| formula | space group | case | expt. | theory | remark | result |
|---|---|---|---|---|---|---|
| anorpiment (As2S3) | P-1 | substitutional lead impurity at the arsenic site (PbAs) (site 1 of 4), 1-in-16 replacement | - | r2SCAN+D3(BJ) | doubtful: it includes the strain energy of another functional's geometry | substitution energy 0.2 eV |
| corundum-type In2O3 | - | substitutional gold impurity at the indium site (AuIn), 3.57% Au doping | undoped In2O3 (corundum type, R-3c): band gap 3.0 eV (approximate) | HSE | - | theoretical widest gap near the Fermi level 1.649 eV; theoretical gap between filled and empty levels 1.649 eV; net spin moment of the cell 2 μB; largest spin moment on one atom 0.942 μB |
| RuIr3 | P4/mmm | (110) surface, 3.8 Å film | - | HISS | doubtful: it includes the strain energy of another functional's geometry | surface energy 3.7 J/m2 |
| tetragonal Ta2HfSi2 | P4/mbm | - | - | GGA-PBEsol | - | volume 16 Å³/atom |
| tetragonal Al4CuMo | I4/mmm | neutral vacancy on the copper sublattice (VCu), 24-atom cell, chemical potentials of the pure elements | - | SevenNet-0 (machine-learned potential) | doubtful: it relaxed to a cell whose proportions differ from the given one's by over 8% | formation energy 0.5 eV |
| tetragonal CrMo2TaN2 | P4mm | neutral vacancy on the chromium sublattice (VCr), cell size N_atoms = 24 | - | r2SCAN+rVV10 | - | density of states within about 0.4 eV of the Fermi level 0.402 states/eV per atom; spin polarisation near the Fermi level -13.00 %; net spin moment of the cell 5.76 μB; largest spin moment on one atom 2.271 μB |
| monoclinic Pb5Mg2S5Se2 | Cm | neutral vacancy on the sulfur sublattice (VS) (site 3 of 5), 42-atom cell, chemical potentials of the pure elements | - | GGA-PBEsol | doubtful: it relaxed to a cell whose proportions differ from the given one's by over 8% | formation energy 1.9 eV |
| trigonal LiRbGeF6 | P312 | - | - | HISS+SOC | - | theoretical smallest direct gap 9.965 eV |
| monoclinic Pt3Si | - | substitutional silver impurity at the platinum site (AgPt) (site 2 of 3), 1-in-24 replacement | - | r²SCAN | - | substitution energy 1.0 eV |
| monoclinic Sn3Si2 | Cm | neutral vacancy on the tin sublattice (VSn) (site 1 of 6), 30-atom host supercell, Si-rich regime | - | HSE | doubtful: it includes the strain energy of another functional's geometry | formation energy 2.0 eV |
| monoclinic Al2Ga7InAs2Sb8 | Pm | - | - | r²SCAN | - | energy of mixing from In4AlAsSb4 and Ga4AlAsSb4 in the R3m structure 9.982 meV/atom |
| BaCoP2O7 | P-1 | Si substituting for P (site 1 of 2), 1 in 12 | - | HSE | doubtful: it includes the strain energy of another functional's geometry | substitution energy 1.3 eV |